DFT results

Q: What does DFT (PBEsol) give for the band of the O-H stretch of OH bonded to Hf (the highest in wavenumber of 3 such; one mode per cell) at the reacting site before the step Hf-O-H* + InMe3 → Hf-O-InMe2* + CH4 (earlier: HfCl4 binds at O-H and loses Cl as HCl, then H2O replaces the grafted group's Cl with OH, releasing HCl (three times)) on α-cristobalite SiO₂(101) slab bearing 4.9 single silanols (≡Si-OH) per square nanometer of surface (computational cell 1.6 nm² in area) (remark: not checked against measurements; rough, from few k-points)?
A: The absolute IR intensity A per cell (E ∥ surface, both directions summed) is 78 km/mol.

Q: What does DFT (PBEsol) give for the band of the bend of SiH bonded to three Si (the higher in wavenumber of 2 such; 2 modes per cell) at the reacting site after the step Ge2H6(g) → GeH3* + GeH3* (at two bonded surface atoms (bare Ge and bare Ge)) on otherwise H-terminated Si(110) (computational cell 1.3 nm² in area) (remark: not checked against measurements; the product may have lower forms)?
A: The infrared intensity I_⊥ (per cell, field perpendicular to the surface plane) is 0.0 km/mol.

Task: estimate the DFT (PBEsol) result for the band of the twist of CH2 bonded to C and N (the higher in wavenumber of 2 such; one mode per cell) at the reacting site before the step N-Hf(NH2)(NEtMe)2* + NH3 → N-Hf(NH2)2(NEtMe)* + HNEtMe (earlier: Hf(NEtMe)4 binds at N-H and loses NEtMe as HNEtMe, then NH3 replaces the grafted group's NEtMe with NH2, releasing HNEtMe) on β-Si3N4(0001) with 6.0 NH2 and 6.0 NH per nm² (1.5 nm² cell) (remark: not checked against measurements; rough, from few k-points).
Answer: absolute IR intensity A per cell (E ∥ surface, both directions summed) 1.6 km/mol